| formula | space group | method | result |
|---|---|---|---|
| KUBS4 | P21/m | r²SCAN | mean Bader basin volume (K) 21.6 Å³; mean Bader basin volume (U) 19.2 Å³; mean Bader basin volume (B) 3.8 Å³; mean Bader basin volume (S) 28.2 Å³ |
| Ti3CuZn12 | P4/mmm, no. 123 | r²SCAN | mean Bader basin volume (Ti) 11.1 Å³; mean Bader basin volume (Cu) 13.3 Å³; mean Bader basin volume (Zn) 15.1 Å³ |
| TiTa2B6 | P6/mmm, no. 191 | r²SCAN | mean Bader basin volume (Ti) 8.3 Å³; mean Bader basin volume (Ta) 11.3 Å³; mean Bader basin volume (B) 8.2 Å³ |
| SrRuGe3 | I4mm, no. 107 | r²SCAN | mean Bader basin volume (Sr) 18.1 Å³; mean Bader basin volume (Ru) 21.4 Å³; mean Bader basin volume (Ge) 20.7 Å³ |
| Ti6RuTe2 | P-62m, no. 189 | r²SCAN | mean Bader basin volume (Ti) 12.7 Å³; mean Bader basin volume (Ru) 26.5 Å³; mean Bader basin volume (Te) 28.9 Å³ |
| Gd6MoO12 | R-3, no. 148 | r²SCAN | mean Bader basin volume (Gd) 14.6 Å³; mean Bader basin volume (Mo) 8.7 Å³; mean Bader basin volume (O) 14.3 Å³ |
| Mo6Fe3RhN2 | P2_1, no. 4 | r²SCAN | mean Bader basin volume (Mo) 13.7 Å³; mean Bader basin volume (Fe) 12.1 Å³; mean Bader basin volume (Rh) 16.7 Å³; mean Bader basin volume (N) 8.5 Å³ |
| SrMg11Au | C2/m | r²SCAN | mean Bader basin volume (Sr) 22.5 Å³; mean Bader basin volume (Mg) 16.6 Å³; mean Bader basin volume (Au) 67.6 Å³ |
| ordered In0.75Ga0.25N | Cm, no. 8 | r²SCAN | mean Bader basin volume (In) 15.1 Å³; mean Bader basin volume (Ga) 10.3 Å³; mean Bader basin volume (N) 15.0 Å³ |
| Y5Zn2Te | I4/mcm, no. 140 | r²SCAN | mean Bader basin volume (Y) 20.5 Å³; mean Bader basin volume (Zn) 32.3 Å³; mean Bader basin volume (Te) 41.4 Å³ |
| YScCr2O8 | F222, no. 22 | r²SCAN+U | mean Bader basin volume (Y) 11.6 Å³; mean Bader basin volume (Sc) 8.7 Å³; mean Bader basin volume (Cr) 7.5 Å³; mean Bader basin volume (O) 14.2 Å³ |
| Sr2RuPtIn4 | Amm2, no. 38 | r²SCAN | mean Bader basin volume (Sr) 19.7 Å³; mean Bader basin volume (Ru) 25.0 Å³; mean Bader basin volume (Pt) 28.0 Å³; mean Bader basin volume (In) 26.0 Å³ |
| potassium manganese trichloride (KMnCl3) | Pnma, no. 62 | r²SCAN+U | mean Bader basin volume (K) 21.1 Å³; mean Bader basin volume (Mn) 11.4 Å³; mean Bader basin volume (Cl) 30.6 Å³ |
| TaNb14Ge | P4/mmm, no. 123 | r²SCAN | mean Bader basin volume (Ta) 18.8 Å³; mean Bader basin volume (Nb) 17.6 Å³; mean Bader basin volume (Ge) 20.7 Å³ |
| La2Ni3CuSi4 | P-4m2, no. 115 | r²SCAN | mean Bader basin volume (La) 19.8 Å³; mean Bader basin volume (Ni) 14.8 Å³; mean Bader basin volume (Cu) 14.1 Å³; mean Bader basin volume (Si) 16.2 Å³ |
| AgAl | P4/nmm | r²SCAN | mean Bader basin volume (Ag) 21.0 Å³; mean Bader basin volume (Al) 12.0 Å³ |
| CaMg3Au2 | Pmc2_1, no. 26 | r²SCAN | mean Bader basin volume (Ca) 14.3 Å³; mean Bader basin volume (Mg) 8.0 Å³; mean Bader basin volume (Au) 45.7 Å³ |
| CaMo2B6 | Immm, no. 71 | r²SCAN | mean Bader basin volume (Ca) 12.2 Å³; mean Bader basin volume (Mo) 12.7 Å³; mean Bader basin volume (B) 9.3 Å³ |
| Ti2Se3 | C2/c, no. 15 | r²SCAN | mean Bader basin volume (Ti) 10.3 Å³; mean Bader basin volume (Se) 27.4 Å³ |
| CuAg8In2 | C2/m, no. 12 | r²SCAN | mean Bader basin volume (Cu) 13.8 Å³; mean Bader basin volume (Ag) 17.9 Å³; mean Bader basin volume (In) 18.8 Å³ |
| LaIrAl2 | Cmcm | r²SCAN | mean Bader basin volume (La) 23.1 Å³; mean Bader basin volume (Ir) 36.3 Å³; mean Bader basin volume (Al) 12.2 Å³ |
| Ba3In2(HPO3)6 | R-3, no. 148 | r²SCAN | mean Bader basin volume (Ba) 25.2 Å³; mean Bader basin volume (In) 11.1 Å³; mean Bader basin volume (H) 10.4 Å³; mean Bader basin volume (P) 3.6 Å³; mean Bader basin volume (O) 16.3 Å³ |
| CaLaPt2Zn4 | Amm2, no. 38 | r²SCAN | mean Bader basin volume (Ca) 13.7 Å³; mean Bader basin volume (La) 21.8 Å³; mean Bader basin volume (Pt) 25.3 Å³; mean Bader basin volume (Zn) 17.5 Å³ |
| SrCdInGa2 | I-4m2, no. 119 | r²SCAN | mean Bader basin volume (Sr) 20.4 Å³; mean Bader basin volume (Cd) 24.2 Å³; mean Bader basin volume (In) 25.8 Å³; mean Bader basin volume (Ga) 24.1 Å³ |